Calculations on barium hexafluorostannate (Fm-3m) with DFT (r2SCAN) (remark: has imaginary modes) yield a highest polar longitudinal frequency of 607 cm-1.
With PBEsol on HSE06 bands, we obtain for conduction electrons in tellurium(VI) oxide (R-3c) a drift mobility at 300 K (a) of 84 cm²/(V s) and a drift mobility at 300 K (c) of 110 cm²/(V s).
Calculations on MnPtF6 (R-3) (absolute temperature 600 K) with r2SCAN+U yield a median free path (heat carriers) of 9.7 nm, a median speed (heat carriers) of 2.6 km/s and a median lifetime (heat carriers) of 3.5 ps.
With DFT (r2SCAN), we obtain for Hf2Ge (I4/mcm) (absolute temperature 300 K) a cubic forces at classical thermal displacements percent of harmonic of 11, a four phonon percent of heat carrying phonons scattering of 5 and a tunnelling percent of conductivity of 0.00.
With DFT (r2SCAN), we obtain for ordered FeAs0.5P1.5 (Pm) an energy above hull of 29 meV/atom, a cohesive energy of 4.06 eV/atom and a density of 5.87 g/cm³.
With r2SCAN+U, we obtain for In2MoSbO8 (Cmmm) a net moment of 0.00 μB/atom.
With r2SCAN+rVV10, we obtain for ScAlSe3 (Pnma) (absolute temperature 600 K) a frequency below which heat is carried (50%) of 40 cm-1 and a frequency below which heat is carried (90%) of 100 cm-1.
Calculations on cubic perovskite strontium metasilicate with DFT (r2SCAN) yield a mean on site force constant (Sr) of 209 N/m, a mean on site force constant (Si) of 339 N/m and a mean on site force constant (O) of 232 N/m.
Calculations on CsGdZnTe3 (Cmcm) (absolute temperature 300 K) with r2SCAN+rVV10 yield a lattice thermal conductivity (a) of 1.7 W/(m K), a lattice thermal conductivity (b) of 0.44 W/(m K) and a lattice thermal conductivity (c) of 1.0 W/(m K).
Calculations on Li10B14O25Cl2 (F23) with DFT (r2SCAN) yield a mean phonon frequency (Li) of 345 cm-1, a mean phonon frequency (B) of 875 cm-1, a mean phonon frequency (O) of 596 cm-1 and a mean phonon frequency (Cl) of 159 cm-1.
With DFT (r2SCAN), we obtain for BaSr2Y6O12 (P-6) a rms displacement along one axis at 0 K (Ba) of 0.042 Å, a rms displacement along one axis at 0 K (Sr) of 0.039 Å, a rms displacement along one axis at 0 K (Y) of 0.035 Å and a rms displacement along one axis at 0 K (O) of 0.059 Å.
Calculations on BaGdCuSe3 (Cmcm) (absolute temperature 300 K) with r2SCAN+rVV10 yield a median free path (heat carriers) of 22 nm, a median speed (heat carriers) of 1.8 km/s and a median lifetime (heat carriers) of 12 ps.
Calculations on K2CuVS4 (Fddd) with r2SCAN + spin-orbit coupling (remark: The undoped crystal's own electrons and holes change the coefficient by 10 μV/K or more up to 10¹⁸ per cm³ at 900 K, and the second set's often at heavier doping and lower temperature too. Those values hang on the gap, and on giving electrons and holes the same relaxation time. r2SCAN usually makes a gap too narrow. HSE06 gives these bands a gap of 2.29 eV) yield a undoped Seebeck coefficient with scattering by density of states (900 K) of 309 μV/K.
Calculations on BiRhTeO6 (P-31c) with DFT (r2SCAN) yield a nearest neighbours (Te–O) of 1.95 Å, a nearest neighbours (Rh–O) of 2.03 Å and a nearest neighbours (Bi–O) of 2.37 Å.
Calculations on Al 2p core electrons in BaAlGeF (P4/nmm) (reference: aluminium, in space group 225) with DFT (r2SCAN) yield a binding energy from the Fermi level of 72.87 eV, a binding energy shift of 0.17 eV, an initial state part of the shift of 0.10 eV and a screening part of the shift of 0.07 eV.
With DFT (r2SCAN), we obtain for La2CuP2O (C2/m) (absolute temperature 300 K) a frequency below which heat is carried in 100 nm grains (50%) of 70 cm-1 and a frequency below which heat is carried in 100 nm grains (90%) of 156 cm-1.